First-principles data

1. AgAlNi2O4 in I-42m, +2.4% equibiaxial strain in (110), other strain components zero: SevenNet-l3i5 (machine-learned potential) energy relative to the unstrained structure 10.21 meV per atom, avg. in-plane stress (+ = tension) 5.208 GPa
2. W3Se2Te4 in P-6m2, -1.6% uniaxial strain along [0001]: r²SCAN+rVV10 energy relative to the unstrained structure 0.886 meV per atom, uniaxial stress (+ tensile, − compressive) -0.748 GPa
3. AlB2-type B2Sc, (0001)-plane biaxial strain: -1.6%: PET-OMat-S (machine-learned potential) energy relative to the unstrained structure 8.307 meV per atom, avg. in-plane stress (+ = tension) -7.959 GPa
4. HIOSr in P6_3mc, (0001)-plane biaxial strain: -1%: GGA-PBEsol energy relative to the unstrained structure 1.113 meV per atom, avg. in-plane stress (+ = tension) -0.828 GPa
5. Cl2LiTl in Cmcm, +3% equibiaxial strain in (010), other strain components zero: CHGNet 0.3.0 (machine-learned potential) energy relative to the unstrained structure 4.722 meV per atom, avg. in-plane stress (+ = tension) 0.870 GPa
6. CSi in P-6m2, uniaxial strain ∥ [0001]: -3%: rev-vdW-DF2 energy relative to the unstrained structure 1.568 meV per atom, uniaxial stress (+ tensile, − compressive) -1.110 GPa
7. Pb4S2SeTe in P4mm, uniaxial strain ∥ [100]: +1.5%: PET-OMAD-S (machine-learned potential) energy relative to the unstrained structure 0.737 meV per atom, uniaxial stress (+ tensile, − compressive) 0.558 GPa
8. A15 AuV3, (001)-plane biaxial strain: +1.2%: r²SCAN+SOC energy relative to the unstrained structure 5.358 meV per atom, avg. in-plane stress (+ = tension) 4.952 GPa
9. AlMn in Pm-3m, (110)-plane biaxial strain: -1.6%: r2SCAN meta-GGA (remark: doubtful) energy relative to the unstrained structure 5.971 meV per atom
10. zinc-blende Si0.5Ge0.5, uniaxial strain ∥ [001]: +3.6%: GFN1-xTB (tight binding) energy relative to the unstrained structure 7.335 meV per atom, uniaxial stress (+ tensile, − compressive) 2.907 GPa
11. BaPb4SrTe6 in C2/m, uniaxial strain ∥ [010]: -2.4%: GGA-PBEsol energy relative to the unstrained structure 2.554 meV per atom, uniaxial stress (+ tensile, − compressive) -0.953 GPa
12. PbRuTeO6 in P312, -2% biaxial strain in the (0001) plane: SevenNet-0 (machine-learned potential) energy relative to the unstrained structure 5.728 meV per atom, avg. in-plane stress (+ = tension) -3.096 GPa